{"compound": "isokite (CaMg(PO4)F)", "method": "HSE06", "calculated bandgap [eV]": 7.72}
{"compound": "Tl2ZnSe4", "space_group": "Fd-3m", "method": "HSE06+D3", "V/N [Å^3/atom]": 25.2}